Computed values

r2SCAN predicts that a (110)-oriented surface of Tl$_2$Ge$_2$O$_7$ in Imma (remark: may be polar) has a surface formation energy of 1.2 J/m^2.
r2SCAN+rVV10 gives the P$\bar{3}$m1 MgO$_2$H$_2$(0001)/F$\bar{4}$3m gallium nitride (111)A interface a work of separation of 0.778 J/m^2, a closest atomic contact across the interface of 1.89 angstrom and an interface dipole Δ of -2.65 eV.